First-principles data

Within transition-state theory with Eckart tunneling on CCSD(T)//ωB97X-D3(BJ), the gas-phase protolysis MoClF5 + HCl → MoCl2F4 + HF (remark: the same calculation in ωB97M-V missed its lab check on rates; its basis overbinds saddles with such heavy atoms, so the barrier is probably too low) is found to have a base-10 logarithm of the limiting high-pressure rate constant k∞ in cm³ molecule⁻¹ s⁻¹ at 100 °C of -26.8, a base-10 logarithm of the limiting high-pressure rate constant k∞ in cm³ molecule⁻¹ s⁻¹ at 200 °C of -23.9, a base-10 logarithm of the limiting high-pressure rate constant k∞ in cm³ molecule⁻¹ s⁻¹ at 300 °C of -22.0 and a base-10 logarithm of the limiting high-pressure rate constant k∞ in cm³ molecule⁻¹ s⁻¹ at 400 °C of -20.7.
Within HSE06, an O vacancy near the interface of nitrided SiO2 on 4H-SiC(11-20) (4.6 Å from interface 1 in a-SiO2, coordinated by 2 Si) (remark: one site in one model; a metastable level; this method missed its lab check; includes rebonding) is found to have a 1D configuration coordinate offset ΔQ, charge states +2/+1 of 11.4 amu^½ Å.
The reaction Mg(CF3COO)2* → Mg vacancy + Mg(CF3COO)2(g) at a top Mg atom (originally bonded to 5 F) on MgF2 (110) surface (1.58 nm² surface cell) was studied in RPBE//r2SCAN+rVV10 (remark: not checked against measurements; a state may be metastable), where its desorption energy of the volatile etch product equals 2.99 eV.
the transition state in the aqueous cleavage of the Sn-O bond of Sn(CH3)(OH)2-OSn(OH)2CH3 (a cluster model of a tin-oxo resist) by acid hydrolysis with H3O⁺ (3 further explicit waters, etchant at 1 mol/L, hydrolysis; at this point: Sn-O breaks) was studied in ωB97M-V/SMD//B3LYP-D4, where its Wiberg index of the scissile Sn–O bond to the leaving group equals 0.05, its IAO partial charge of the central Sn equals 1.84 e and its IAO charge on the leaving O equals -0.91 e.
the gas-phase reaction RuCp2 + Si(NH2)(OSiH3)3 → Ru(NH2)Cp + Si(OSiH3)3(cyclo[CHCHCHCHCH]) (second reactant: a molecular model of an amino group on oxide; surface modeled: silicon oxynitride) was studied in transition-state theory with Eckart tunneling on PW6B95-D3(BJ)//ωB97X-D3(BJ) (remark: not checked against measurements; another of the model's groups binds in the highest saddle, which may lie too low), where its base-10 logarithm of the limiting high-pressure rate constant k∞ in cm³ molecule⁻¹ s⁻¹ at 100 °C equals -55.5, its base-10 logarithm of the limiting high-pressure rate constant k∞ in cm³ molecule⁻¹ s⁻¹ at 200 °C equals -46.6, its base-10 logarithm of the limiting high-pressure rate constant k∞ in cm³ molecule⁻¹ s⁻¹ at 300 °C equals -41.5 and its base-10 logarithm of the limiting high-pressure rate constant k∞ in cm³ molecule⁻¹ s⁻¹ at 400 °C equals -37.8.
Within PBE0-D3(BJ)/SMD//B3LYP-D4, the bond-cleaving attack of HF, accompanied by H3PO4, on the Si–N bond of the Si3N4 cluster model Si(OH)2F-NHSiH3 in water (3 additional explicit water molecules, 1 M preassociated etchant, associative pathway) (remark: this method missed its lab check) is found to have a free energy of adduct intermediate IM3 with respect to the isolated reactants at 25 °C of -16.0 kJ/mol, a ΔG_TS4 relative to the sum of the isolated reactants (Si-N scission, T = 25 °C) of -2.0 kJ/mol and a ΔG of the product complex vs. separated reactants (25 °C) of -52.0 kJ/mol.
A pair made of tantalum on the hafnium site and strontium on the hafnium site in ferroelectric orthorhombic hafnium dioxide (charge 0, spin 1/2, about C1 symmetry, nucleus: O with 1 O at 2.08 Å and 4 Hf at 2.19 to 2.31 Å, 2.08 Å from the atom with the most spin) was studied in DD-PBE0 on HSE06 geometries (remark: this charge is never the stable one; the electron may be partly the host's own), where its isotropic hyperfine parameter a for ¹⁷O equals -70.9 MHz, its ¹⁷O anisotropic hfi parameter (A∥ − a)/2 equals -58.7 MHz, its nuclear quadrupole coupling constant of ¹⁷O equals -5.45 MHz and its spin-up minus spin-down electron count in the atom's Voronoi cell equals 0.355 electrons.
Within r2SCAN+rVV10, Tb-doped m-ZrO2 (P21/c), 12.5 cat% Tb, with 3.12% compensating O vacancies (relaxed lattice parameters and positions (zero stress), one Zr28Tb4O62 SQS, no configurational averaging) is found to have an average AIM (Bader) charge of Tb of 2.20 e, an average AIM (Bader) charge of Zr of 2.67 e and an average AIM (Bader) charge of O of -1.35 e.
A pair made of fluorine on the nitrogen site and aluminum on the gallium site in gallium mononitride (charge +1, spin 1/2, about Cs symmetry, nucleus: N with 4 Ga at 1.91 to 1.97 Å, 3.75 Å from the atom with the most spin, mean of 2 alike) was studied in HSE06 (remark: this charge is never the stable one), where its isotropic part of the nitrogen-14 hyperfine tensor equals 10.8 MHz, its ¹⁴N anisotropic hyperfine constant b (A∥ = a + 2b) equals 1.15 MHz, its ¹⁴N nuclear quadrupole coupling constant equals 0.51 MHz, its asymmetry of the EFG tensor equals 0.50, its spin-up minus spin-down electron count in the atom's Voronoi cell equals 0.026 electrons and its atomic s spin population ρs (PAW sphere) equals 0.004 electrons.
Within transition-state theory on ωB97M-V//r2SCAN+rVV10, the etch step *Ga + *PH2 + HCl(g) → *Ga-Cl + PH3(g) (HCl turning PH2 into PH3; once the site has reacted with 2 HCl) on bare GaP(110) (1.25 nm² cell) (remark: not checked against measurements; a lower path may exist; the products lie above the transition state; the saddle may be that of another motion) is found to have a base-10 logarithm of the forward rate constant in s⁻¹ at 25 °C, with the adsorbed state as the initial state of -0.7, a base-10 logarithm of the forward rate constant in s⁻¹ at 250 °C, with the adsorbed state as the initial state of 5.2 and a base-10 logarithm of the forward rate constant in s⁻¹ at 600 °C, with the adsorbed state as the initial state of 8.4.
Within r2SCAN+rVV10//rev-vdW-DF2, the surface reaction cyclo[CH2CHCHCHCHCH](ads) → C6H6(ads) + H(ads) on Pt(111) (remark: the same calculation in rev-vdW-DF2 missed its lab check) is found to have an activation energy from the adsorbed reactant of 0.65 eV.
Within r2SCAN+rVV10//rev-vdW-DF2, the reaction Co(CH3N(CH3)CH2CHN(CH3)CH3)* → Co* + CH3N(CH3)CH2CHN(CH3)CH3* on Co/Si-terminated CoSi2(110) (remark: the same calculation in rev-vdW-DF2 missed its lab check) is found to have an activation energy from the adsorbed reactant of 0.41 eV.
A Zn atom (bonded to 4 O at 1.93 to 2.02 Å) in amorphous oxide with a metal composition of In:Ga:Zn = 1:3:6 (melt-quench model no. 6, without defects) was studied in HSE06 on r2SCAN geometries (remark: such values missed their lab check; a learned potential made the glass; the sign means little, as η is near 1), where its ⁶⁷Zn quadrupole coupling constant (C_Q) equals 15.7 MHz.
the gas-phase protolysis Ir(hfac)(CO)2 + N2H4 → Ir(NH2NH)(CO)2 + Hhfac (Hhfac: hexafluoroacetylacetone (enol), hfac: hexafluoroacetylacetonate) was studied in ωB97X-D3(BJ), where its ΔSTS (298 K, 1 bar, singlet, step 2 of 2, vs. separated reactants) equals -164.5 J/(mol K) and its ΔE_ZPE (separated reactants → transition state of singlet step 2 of 2) equals -6.3 kJ/mol.
The recoil ejection of CuH from the surface of (110) surface of copper, initially bare, with 1.4 hydrogen atoms added per square nanometer (kick along the outward normal to the group CuH as a whole with ligands that it shared with its neighbours, which has 7 Cu-Cu and 2 H-Cu bonds to the surface and whose Cu lies 0.51 Å below the highest atom, 0.72 nm² cell at 0 K) was studied in r2SCAN, where its average Cu-Cu bond length to the surface before the kick equals 2.50 angstrom, its mean H–Cu anchoring bond length, pre-kick equals 1.74 angstrom, its intra-group Cu-H bond length in the unkicked structure equals 1.70 angstrom, its pre-recoil total Bader charge of the fragment equals -0.18 e, its Bader charge on the kicked Cu atom before the kick equals 0.09 e and its avg. Bader charge (bonded Cu neighbors, pre-kick) equals 0.02 e.
SiH4 adsorbed on Co/Si-terminated CoSi(100) precovered with 3.2 Me-amd per nm² (1.56 nm² cell, Me-amd: N,N'-dimethylacetamidinate) was studied in RPBE//rev-vdW-DF2 (remark: the same calculation in rev-vdW-DF2 missed its lab check on clean surfaces; it may split as it lands; the layer has a lower arrangement that the search missed), where its adsorption energy (negative values indicate binding) equals 0.25 eV.